Computed values

Task: estimate the PBEsol result for Mn2YB2 (I4/mmm).
Answer: B_0 115 GPa

Q: What does PET-OMat-S (machine-learned potential) give for Al4AgCo2 (R3m)?
A: The B_0 is 106 GPa.

Task: estimate the MACE-MPA-0 (machine-learned potential) result for Cu19Pd (P4/mmm).
Answer: B_0 134 GPa

Q: What does PBEsol give for RhTiGe (P6_3/mmc)?
A: The B_0 is 192 GPa.

Q: What does PBEsol give for Pd4CaGe2 (P4_2/mnm)?
A: The B_0 is 137 GPa.

Q: What does PBEsol give for InNaP (P-1)?
A: The B_0 is 34 GPa.

Task: estimate the PBEsol result for AlGeO3 (P-31m).
Answer: B_0 136 GPa

Q: What does PBEsol give for BiGa2Ir4Nb4Sb (I-4)?
A: The B_0 is 186 GPa.

Q: What does r2SCAN give for LaAu2ZnGa (F222)?
A: The B_0 is 98 GPa.

Task: estimate the PBEsol result for Y3GeTe2 (C2/m).
Answer: B_0 67 GPa

Task: estimate the PBEsol result for Ag5ScY4 (P4/mmm).
Answer: B_0 78 GPa

Task: estimate the PBEsol result for CuCoCl3Br (P1).
Answer: B_0 7 GPa